Computed values

- Nb6IrSn in Pm-3, cubic, tin-site arsenic (AsSn), 1 in 4: DFT (r2SCAN) density of states within about 0.4 eV of the Fermi level 0.980 states/eV per atom